First-principles data

## amorphous In-Ga oxide (In:Ga = 1:1), O atom (bonded to 1 In and 2 Ga; 3.39 Å from the defect) at an O vacancy holding one H (charge -1; as H on metal; the missing O was bonded to 3 In; nearest metals In at 1.7 Å, In at 1.9 Å, In at 2.4 Å, Ga at 3.4 Å and In at 3.4 Å)
LAK on r²SCAN geometries results
remark: such values missed their lab check; a learned potential made the glass; metals trap two of the electrons, and in HSE06 such forms are almost never as stable as charge +1
C_Q (e²qQ/h) of ¹⁷O: 5.01 MHz